PBE0-D3(BJ)/SMD//B3LYP-D4 predicts that the aqueous cleavage of the Ti-N bond of Ti(NH2)3-NHTi(NH2)3 (a cluster model of a nitrogen-rich nitride of Ti) by H2O2 (keeping its O-O bond) (3 additional explicit waters, etchant concentration 1 mol/L, via initial coordination of the entering group to the metal) (remark: this method missed its lab check; includes the metal's uptake of water; the metal may hold too few waters; forms with a further bridge, which can be much lower, were left out) has a ΔG of the reactant complex vs. separated reactants (25 °C) of -332.0 kJ/mol, a G(first intermediate) − G(separated reactants) at 25 °C (intermediate with the bond intact and a new non-water group on the metal) of -351.8 kJ/mol, a Gibbs free energy of the second transition state (H transfer) relative to the separated reactants at 25 °C of -355.5 kJ/mol, a second-intermediate free energy referenced to the free reactants (bond not yet broken, entering group other than water bonded to the metal, 25 °C) of -384.3 kJ/mol, a free energy of the third transition state (Ti-N bond breaking) with respect to the isolated reactants at 25 °C of -342.2 kJ/mol and a Gibbs free energy change from the separated reactants to the product complex at 25 °C of -448.9 kJ/mol.

DLPNO-CCSD(T)/CBS//B3LYP-D4 plus ωB97M-V/SMD solvation predicts that the aqueous oxidation of the Si-P bond of SiH2(OH)-PH2 (a cluster model of phosphorus-doped silicon) by H2O2 (with 3 extra water molecules treated explicitly, 1 mol L⁻¹ etchant, oxidation via a multistep mechanism) (remark: this method missed its lab check) has a ΔG of the reactant complex vs. separated reactants (25 °C) of 30.0 kJ/mol, a G(first intermediate, adduct) − G(separated reactants) at 25 °C of 85.7 kJ/mol, a Gibbs free energy of the second transition state (H transfer) relative to the separated reactants at 25 °C of 95.2 kJ/mol, a G_rel of intermediate 2 (adduct, 25 °C, reference: reactants at infinite separation) of 49.0 kJ/mol, a Gibbs energy of the third transition state relative to the separated reactants (P-O forms, Si-P breaks, O-O breaks and 2 H transfers, 25 °C) of 96.5 kJ/mol and a Gibbs free energy change from the separated reactants to the product complex at 25 °C of -407.5 kJ/mol.

ωB97M-V/SMD//B3LYP-D4 predicts that aqueous-phase scission of the silicon–oxygen bond in Si(OH)F₂-OSiH₃ (a molecular model for SiO₂) by the H₂F₃⁻ ion (associative attack at 1 molar etchant, with 3 more water molecules included explicitly) (remark: this method missed its lab check) has a ΔG of the reactant complex vs. separated reactants (25 °C) of 24.0 kJ/mol, a ΔG(separated reactants → TS1) for Si-F formation with 2 H transfers at 25 °C of 24.9 kJ/mol, a G(first intermediate, adduct) − G(separated reactants) at 25 °C of -0.2 kJ/mol, a Gibbs free energy of the second transition state (H transfer) relative to the separated reactants at 25 °C of 5.7 kJ/mol, a G_rel of intermediate 2 (adduct, 25 °C, reference: reactants at infinite separation) of 3.9 kJ/mol and a G(TS3) − ΣG(isolated reactants) for Si–F bond making with H transfer at 25 °C of 16.3 kJ/mol.

ωB97M-V/SMD//B3LYP-D4 predicts that aqueous-phase scission of the silicon–oxygen bond in Si(OSiH₃)₃-OH (a molecular model for SiO₂) by the NH₂O⁻ ion (associative attack at 1 molar etchant, with 3 more water molecules included explicitly) (remark: this method missed its lab check) has a ΔG of the reactant complex vs. separated reactants (25 °C) of -24.1 kJ/mol, a Gibbs free energy of the first transition state (Si-O bond formation) relative to the separated reactants at 25 °C of 25.9 kJ/mol, a G(first intermediate, adduct) − G(separated reactants) at 25 °C of -9.0 kJ/mol, a ΔG_TS2 relative to the free reactants (Si-O bond forming, T = 25 °C) of 37.0 kJ/mol, a G_rel of intermediate 2 (adduct, 25 °C, reference: reactants at infinite separation) of 16.1 kJ/mol and a ΔG(isolated reactants → TS3) at 25 °C with Si-O bond breaking and H transfer in TS3 of 28.8 kJ/mol.

PBE0-D3(BJ)/SMD//B3LYP-D4 gives the reaction in which peracetic acid oxidizes the Ge–Si bond of the SiGe model cluster Ge(OH)₂F–SiH₃ in water (with 3 extra water molecules treated explicitly, 1 mol L⁻¹ etchant, oxidation via a multistep mechanism) (remark: this method missed its lab check) a ΔG of the reactant complex vs. separated reactants (25 °C) of 17.8 kJ/mol, a free energy ΔG of the reaction intermediate referenced to infinitely separated reactants (adduct, 25 °C) of 37.8 kJ/mol, a relative Gibbs energy of TS2 at 25 °C (forming Si–O, breaking Ge–Si and O–O, transferring H, separated reactants = 0) of 72.4 kJ/mol and a Gibbs free energy change from the separated reactants to the product complex at 25 °C of -409.2 kJ/mol.

LC-ωPBE-D3(BJ)/SMD//B3LYP-D4 predicts that Si-N bond breaking by H2O, with assistance from H₃PO₄, in the water-solvated Si(NH₂)₃-NHCH₃ cluster model of SiCN (associative attack at 1 molar etchant, with 3 more water molecules included explicitly) (remark: this method missed its lab check) has a ΔG of the reactant complex vs. separated reactants (25 °C) of -35.6 kJ/mol, a Gibbs free energy of the first transition state (Si-O bond formation) relative to the separated reactants at 25 °C of -7.8 kJ/mol, a G(first intermediate, adduct) − G(separated reactants) at 25 °C of -39.4 kJ/mol, a Gibbs energy ΔG at 25 °C of transition state 2 (2 hydrogen transfers) referenced to infinitely separated reactants of -38.8 kJ/mol, a G_rel of intermediate 2 (adduct, 25 °C, reference: reactants at infinite separation) of -93.3 kJ/mol and a free energy of the third transition state (Si-N bond breaking) with respect to the isolated reactants at 25 °C of -45.4 kJ/mol.

PBE0-D3(BJ)/SMD//B3LYP-D4 gives the wet-etch reaction in which HF in water breaks the Si-Si bond of silicon modeled as a Si(OH)₃-SiH₂OH cluster (associative attack at 1 molar etchant, with 3 more water molecules included explicitly) (remark: this method missed its lab check) a ΔG of the reactant complex vs. separated reactants (25 °C) of 9.0 kJ/mol, a ΔG‡(TS1) vs. separated reactants (Si–F formation + H transfer, 25 °C) of 52.4 kJ/mol, a G(first intermediate, adduct) − G(separated reactants) at 25 °C of 30.2 kJ/mol, a Gibbs free energy ΔG at 25 °C of the second transition state, in which the Si–Si bond breaks, referenced to infinitely separated reactants of 80.8 kJ/mol, a Gibbs energy of the 2nd intermediate with respect to the infinitely separated reactants at 25 °C (bond ruptured, new group attached to the centre) of 48.7 kJ/mol and a relative free energy of TS3 (2 H transfers, 25 °C, isolated reactants = 0) of 56.3 kJ/mol.

ωB97M-V/C-PCM//B3LYP-D4 predicts that the cleavage of the Ge–H bond in the Ge(SiH₃)₃–H cluster model of SiGe by HF₂⁻ in aqueous solution (1 M etchant, +3 explicit H2O, direct reaction, no adduct formed) (remark: this method missed its lab check) has a ΔG of the reactant complex vs. separated reactants (25 °C) of 36.3 kJ/mol, a transition-state Gibbs energy with respect to the separated reactants at 25 °C (Ge-F bond forming, Ge-H bond breaking, hydrogen transfer) of 144.9 kJ/mol and a Gibbs free energy change from the separated reactants to the product complex at 25 °C of 27.8 kJ/mol.